First-principles data

BLYP predicts that PbAg2SeTe2 (Cmc2_1) (lattice parameters set to Ag2SnSeTe2 values) has a N(E) within ~0.4 eV of E_F of 0.546 states/eV per atom.

GFN1-xTB (tight binding) gives ZrTiSe6 (Pm) a N(E) within ~0.4 eV of E_F of 0.540 states/eV per atom and an ω_max(Γ) of the simulation cell of 273.1 cm-1.

r2SCAN+D3(BJ)-ATM gives BiLu2Te (C2/m) a N(E) within ~0.4 eV of E_F of 0.398 states/eV per atom.

HSE gives Zn4InMg3Ca2 (C222) a N(E) within ~0.4 eV of E_F of 0.432 states/eV per atom and an ω_max(Γ) of the simulation cell of 264.6 cm-1.

GGA-PBEsol predicts that RuNi5Nb4Ti2 (I4mm) has a N(E) within ~0.4 eV of E_F of 0.937 states/eV per atom, a modulus of rigidity (Hill average) of 58.92 GPa, an E_Hill of 161.3 GPa, an ω_max(Γ) of the simulation cell of 339.0 cm-1, a ν_H of 0.369 and a longitudinal wave velocity of the polycrystalline aggregate of 5.728 km s⁻¹.

optB88-vdW predicts that RuFeMn4Ti6 (I4/mmm) has a N(E) within ~0.4 eV of E_F of 0.897 states/eV per atom, a spin polarisation in the vicinity of the Fermi level of -27.00 % and a largest local magnetic moment (spin contribution) of 0.656 μB.

r2SCAN+rVV10 gives MgOsO4 (P2/c) a N(E) within ~0.4 eV of E_F of 0.540 states/eV per atom.

LDA predicts that TaCrAs2 (P-3m1) has a N(E) within ~0.4 eV of E_F of 0.705 states/eV per atom and a largest local magnetic moment (spin contribution) of 2.537 μB.